DFT results

MgPdAuZn$_5$ (C2/m) by r²SCAN → formation energy -0.26 eV per atom
AgAl$_5$ (P4/mmm), gallium-on-aluminum substitution (GaAl) (site 1 of 3), site fraction 1/20 by r²SCAN → density of states within about 0.4 eV of the Fermi level 0.348 states/eV per atom
MgCdZn2S4 (I-42m) by GGA-PBEsol → volume 21.3 Å³ per atom
Hf$_3$MnN (Cmcm) by PBEsol+DMFT → largest lasting moment of a d shell in the paramagnet 0.685 μB, largest instantaneous moment of a d shell 2.081 μB, mass enhancement of the quasiparticles 1.258
Pt$_3$Al (Pm$\bar{3}$m), rhodium-on-aluminum substitution (RhAl), site fraction 1/8 by HSE → density of states within about 0.4 eV of the Fermi level 0.606 states/eV per atom
PtNi$_2$Ag$_3$O$_6$ (C2/m) by r²SCAN → shortest distance between two atoms 2.001 Å
NbMo11Al4 (I-42m), neutral Nb-on-Mo antisite (site 1 of 3), 32-atom cell, from the pure elements by r2SCAN+SOC (remark: doubtful: it includes the strain energy of another functional's geometry) → formation energy -0.12 eV
In$_5$Ga$_3$As$_4$Sb$_4$ (P1), neutral antisite gallium on the indium sublattice (GaIn) (site 2 of 5), relative to the pure elements, supercell of 32 atoms by r²SCAN → formation energy -0.09 eV
W$_3$MoS$_2$Se$_4$Te$_2$ (P3m1), arsenic-on-selenium substitution (AsSe) (site 3 of 4), site fraction 1/12 by EV93 → calculated gap between filled and empty levels 0.000 eV
YHOSe (P21/m), (100) surface, 10.3 Å film by r²SCAN → ionization potential 5.50 eV
MnFe$_2$CoNi$_2$ (P4/mmm) by MACE-MPA-0 (machine-learned potential) → lowest optical phonon at the zone centre (negative if imaginary) 99.18 cm⁻¹
In$_7$GaP$_7$Sb (Cm), neutral phosphorus vacancy (VP) (site 4 of 7), relative to the pure elements, supercell of 32 atoms by r²SCAN (remark: doubtful) → formation energy 2.45 eV
Rh2O3(II)-type iron(III) oxide, (100) surface, film thickness 3.4 Å by HSE → largest spin moment on one atom 4.028 μB
RbAu$_3$Si (R3), neutral gold vacancy (VAu), periodic cell with 35 atoms by HSE → calculated gap between filled and empty levels 0.000 eV
indium niobate (InNbO$_4$) (Pnc2), silicon-on-indium substitution (SiIn), site fraction 1/4 by TM → net spin moment of the cell 1 μB, largest spin moment on one atom 0.538 μB
Ni2CuIn2 (P-3m1), (10-10) surface, 3.6 Å film by N12 → calculated band gap 0.00 eV